First-principles data

r2SCAN meta-GGA run on Ti5MoIn2 in I4/mmm finished: shear modulus = 54.5 GPa, Young's modulus E = 143 GPa, transverse contraction ratio = 0.31, theoretical density = 6.60 g cm⁻³, hydrostatic bulk modulus = 123 GPa, Ranganathan–Ostoja-Starzewski anisotropy index = 0.18
r2SCAN meta-GGA run on La4NbN5 in I4 finished: shear modulus = 69.0 GPa, Young's modulus E = 174 GPa, transverse contraction ratio = 0.26, theoretical density = 7.07 g cm⁻³, hydrostatic bulk modulus = 119 GPa, Ranganathan–Ostoja-Starzewski anisotropy index = 0.17